First-principles data

Task: estimate the r²SCAN+U result for Ni9ZnO10 (P-1).
Answer: root mean square displacement (RMSD) of O along the crystallographic a axis at 298 K 0.069 angstrom, O rms displacement from equilibrium along b, ⟨u_b²⟩^(1/2), at 298 K 0.069 angstrom and square root of the c-axis mean-square displacement (MSD) of O at 298 K 0.069 angstrom